DFT results

TaRu2RhAl2 [P4mm] was studied in PET-OMat-S (machine-learned potential), where its bulk modulus equals 202 GPa.
Within HSE06+D3, C6H6In2F2Se4 [P-1] (pressurized to 1 GPa) is found to have a volume of 15.9 Å³/atom.